At the PBEsol ΔSCF on r²SCAN+rVV10 geometries level, an O atom (bonded to H and C; donating an H bond to O) of intact adsorbed HCOOH on hydroxyl-terminated monoclinic HfO2 (-111) (terminal OH: 2.3 nm⁻², bridging OH: 2.3 nm⁻², H2O: 2.3 nm⁻²) (coverage = 0.76/nm2) (remark: its lab check passed, but had no case like this; at best metastable, as a reacted form is lower) shows an O 1s core ionization energy (relative to the vacuum level of the surface with no adsorbate, calibrated using one experimental peak) of 538.16 eV and an O 1s relative binding energy (substrate line set to zero) of 3.27 eV.
According to DD-RSH-CAM, interstitial Ag (Ag_i) in rutile magnesium fluoride (P4_2/mnm) (remark: the guest may have taken a host atom's site) has a nearest-neighbour distance dNN of Ag (neighbour: F), charge +3 of 1.83 Å, a nearest-neighbour distance dNN of Ag (neighbour: F), charge +2 of 1.97 Å, a nearest-neighbour distance dNN of Ag (neighbour: F), charge +1 of 2.14 Å and a nearest-neighbour distance dNN of Ag (neighbour: F), charge -1 of 2.43 Å.